{"formula": "zinc-blende boron nitride", "case": "Sr-for-B substitution", "xc": "hybrid DFT (HSE06)", "remark": "not converged with the cell's size; not checked against measurements", "300 K emission peak width (FWHM) for capture of a CBM electron by the 0 charge state [eV]": 0.64}